{"formula": "Sr4Mg3Al", "sg": "P4/mmm", "case": "neutral magnesium vacancy (V_Mg) (14-fold site), 32-atom host supercell, chemical potentials taken from the elemental phases", "xc": "BEEF-vdW", "remark": "doubtful: it includes the strain energy of another functional's geometry", "defect formation energy [eV]": 0.63}
{"formula": "Bi4V2O11", "sg": "P-1", "case": "neutral oxygen interstitial (O_i), 34-atom host supercell, chemical potentials taken from the elemental phases", "xc": "HSE06", "defect formation energy [eV]": 0.92}
{"formula": "Ca2HgBr6", "sg": "C2/m", "case": "neutral antisite mercury on the calcium sublattice (Hg_Ca), 27-atom host supercell, chemical potentials taken from the elemental phases", "xc": "r2SCAN+D3(BJ)", "defect formation energy [eV]": 5.43}
{"formula": "Nb5Pt4Cu", "sg": "P4/mmm", "case": "neutral Nb vacancy (site 3 of 3), 40-atom cell, from the pure elements", "xc": "PET-OMAD-S (machine-learned potential)", "defect formation energy [eV]": 2.12}
{"formula": "La2Nb2O5S2", "sg": "I4/mmm", "case": "neutral B interstitial, 33-atom cell, from the pure elements", "xc": "TM", "remark": "doubtful: it includes the strain energy of another functional's geometry", "defect formation energy [eV]": 1.42}
{"formula": "Ru5Pt3", "sg": "Cmm2", "case": "neutral antisite platinum on the ruthenium sublattice (Pt_Ru) (next to 6 Pt and 6 Ru), 32-atom simulation cell, Ru-rich chemical potentials", "xc": "r²SCAN", "defect formation energy [eV]": 0.15}
{"formula": "In3PAsSb", "sg": "Pmm2", "case": "neutral antisite arsenic on the phosphorus sublattice (As_P) (site 2 of 2), 24-atom host supercell, chemical potentials taken from the elemental phases", "xc": "HSE06", "remark": "doubtful: it includes the strain energy of another functional's geometry", "defect formation energy [eV]": -0.16}
{"formula": "BaAgAl3", "sg": "I4mm", "case": "neutral aluminum vacancy (V_Al) (4-fold site), 25-atom host supercell, chemical potentials taken from the elemental phases", "xc": "r²SCAN", "defect formation energy [eV]": 0.93}
{"formula": "Cr3B2", "sg": "P4/mbm", "case": "neutral B vacancy, 30-atom cell, B-rich", "xc": "HSE06", "remark": "doubtful: it includes the strain energy of another functional's geometry", "defect formation energy [eV]": 1.74}
{"formula": "ZrTi4N2", "sg": "R-3m", "case": "neutral zirconium vacancy (V_Zr), 28-atom host supercell, chemical potentials taken from the elemental phases", "xc": "MS-B86bl", "remark": "doubtful: it includes the strain energy of another functional's geometry", "defect formation energy [eV]": 1.23}
{"formula": "CuAsSe", "sg": "Pnma", "case": "neutral copper interstitial (Cu_i), 24-atom host supercell, chemical potentials taken from the elemental phases", "xc": "WC", "remark": "doubtful: it includes the strain energy of another functional's geometry", "defect formation energy [eV]": 1.09}
{"formula": "Pt2AuCu9", "sg": "P4/mmm", "case": "neutral copper vacancy (V_Cu) (site 2 of 4), 48-atom host supercell, chemical potentials taken from the elemental phases", "xc": "r²SCAN", "defect formation energy [eV]": 1.39}
{"formula": "Cu2Zn3", "sg": "Fdd2", "case": "neutral interstitial carbon atom (C_i), 30-atom simulation cell, Zn-rich chemical potentials", "xc": "PBEsol", "defect formation energy [eV]": 3.33}
{"formula": "Sn2Ge2Si3", "sg": "Cm", "case": "neutral silicon vacancy (V_Si) (site 6 of 6), 42-atom host supercell, chemical potentials taken from the elemental phases", "xc": "PET-OMat-S (machine-learned potential)", "remark": "doubtful: a label or description may not fit the structure that was computed", "defect formation energy [eV]": 1.44}
{"formula": "V11Ir", "sg": "C2/m", "case": "neutral vanadium vacancy (Vac_V) (site 4 of 5), 24-atom simulation cell, V-rich chemical potentials", "xc": "SOGGA", "remark": "doubtful: it includes the strain energy of another functional's geometry", "defect formation energy [eV]": 3.63}
{"formula": "Ba8Bi5Te", "sg": "I-4", "case": "neutral antisite tellurium on the bismuth sublattice (Te_Bi) (site 2 of 2), 28-atom host supercell, chemical potentials taken from the elemental phases", "xc": "SG4", "remark": "doubtful: it includes the strain energy of another functional's geometry", "defect formation energy [eV]": -1.90}